First-principles data

Formula  Symmetry  Case  Functional  Remark  Result
Ni2Ge (dinickel germanide)  P63/mmc  Cr substituting for Ge (Cr_Ge), dopant: Cr, 25%  MS-PBEl  -  density of states N(E) averaged over approximately EF ± 0.4 eV 0.679 states/eV per atom; spin polarization near the Fermi level 2.12 %; total spin magnetic moment of the cell 3.926 Bohr magnetons; highest spin magnetic moment among all atomic sites 2.798 Bohr magnetons
HfTi2O  Cmmm  (100) surface, 9.2 Å film  SCAN+rVV10  -  density of states N(E) averaged over approximately EF ± 0.2 eV 0.793 states/eV per atom
Al2Si2S5O  Cm  -  r2SCAN meta-GGA  -  atomic volume 17.6 Å³/atom
HfTi2VO8  Immm  (001) surface, 9.9 Å film  DFT (PBEsol)  -  net spin moment 0.08 μB per atom
Fe3Pt2Ni  P4/mmm  (110) surface, 7.5 Å film  r2SCAN meta-GGA  -  density of states N(E) averaged over approximately EF ± 0.2 eV 0.788 states/eV per atom; spin polarization near the Fermi level -65.16 %; highest spin magnetic moment among all atomic sites 3.420 Bohr magnetons
BaSr2Pd  Cmcm  (001) surface, 20.7 Å film  DFT (PBEsol)  -  surface formation energy 0.40 J m⁻²
(001) Pd4PtRh surface  C2/m  slab thickness = 8.4 Å  HSE06 hybrid DFT  -  work function Φ 5.28 eV
CaYCu2Ge2  P-3m1  (11-20) surface, 8.4 Å film  WC  -  work function Φ 3.62 eV
AlCu2Co  R3m  -  r2SCAN meta-GGA  -  computed bandgap 0.00 eV
Ga5CuO8  F-43m  -  r2SCAN meta-GGA  -  density of states N(E) averaged over approximately EF ± 0.4 eV 0.460 states/eV per atom; spin polarization near the Fermi level -14.66 %; highest spin magnetic moment among all atomic sites 0.079 Bohr magnetons
AuPtNi3Sc  R3m  -  DFT-LDA  doubtful: it includes the strain energy of another functional's geometry  formation energy from the elements -0.50 eV per atom
Si8C2SnGe5  Fmm2  -  r2SCAN meta-GGA  -  formation energy from the elements 0.30 eV per atom